Simulation summary

Si-site Cl at the symmetric tilt grain boundary with (114) boundary plane and [1-10] tilt axis in C11b WSi2, substitutional at the most open Si site, one solute per 0.82 nm²; r2SCAN meta-GGA (remark: not checked against measurements); E_seg relative to a substitutional site in bulk WSi2 (negative if bound): -2.09 eV